Calculated properties

Task: estimate the PBEsol result for Mg3CdTe4 (magnesium cadmium telluride) (space group Pm-3m, cubic).
Answer: energy of formation -0.68 eV per atom